DFT results

C$_{2}$CuInTi$_{4}$ [#187]; PET-OMAD-S (machine-learned potential) (remark: doubtful: the cell is unstable against strain in DFT); bulk modulus: 135 GPa
Al$_{5}$Zn [#2]; GGA-PBEsol; bulk modulus: 82 GPa
CaO$_{6}$PtW [#149]; GGA-PBEsol; bulk modulus: 106 GPa
Al$_{2}$GaN$_{4}$Sc [#111]; WC; bulk modulus: 184 GPa
Sr3Cu2O5 [Immm]; GGA-PBEsol; bulk modulus: 113 GPa
Ga$_{4}$Sb$_{2}$SnTe [#121]; PET-OMAD-S (machine-learned potential); bulk modulus: 46 GPa
MgAl2SnO6 [R3]; rigid-ion Morse (force field); bulk modulus: 198 GPa
IrGe2 [I4/mcm]; PET-OMat-S (machine-learned potential); bulk modulus: 149 GPa
ScPdSi [P-62m]; GGA-PBEsol; bulk modulus: 145 GPa
I$_{8}$Li$_{2}$ScY [#12]; PET-OMat-S+D3(BJ) (machine-learned potential); bulk modulus: 15 GPa
Ag$_{2}$BaGa$_{2}$Sr [#164]; MACE-MPA-0 (machine-learned potential); bulk modulus: 32 GPa
VFeP [P63/mmc]; HSE; bulk modulus: 260 GPa
Ba$_{4}$S$_{5}$Se$_{3}$Si$_{2}$ [#1]; SevenNet-l3i5 (machine-learned potential); bulk modulus: 24 GPa
MnRu2Bi [Fm-3m]; SevenNet-0 (machine-learned potential); bulk modulus: 185 GPa
AsClS [#186]; rev-vdW-DF2; bulk modulus: 29 GPa
SSe$_{3}$Si$_{2}$ [#5]; r²SCAN; bulk modulus: 26 GPa
Ca4TeSIBr [P2/m]; PET-OMat-S (machine-learned potential); bulk modulus: 28 GPa
AlTi$_{3}$Zr$_{2}$ [#166]; SevenNet-0 (machine-learned potential); bulk modulus: 98 GPa
Se$_{3}$Sr [#7]; PET-OMAD-S (machine-learned potential); bulk modulus: 30 GPa
AsF$_{5}$ORb$_{2}$ [#107]; GGA-PBEsol; bulk modulus: 18 GPa
AgHf$_{2}$Ti [#123]; GGA-PBEsol; bulk modulus: 121 GPa
ZnC4H4Se3S [P1]; GGA-PBEsol; bulk modulus: 16 GPa
Ge$_{6}$STe$_{5}$ [#164]; MACE-MPA-0 (machine-learned potential); bulk modulus: 51 GPa
SrCa3Ag [Pm-3m]; PET-OMAD-S (machine-learned potential); bulk modulus: 23 GPa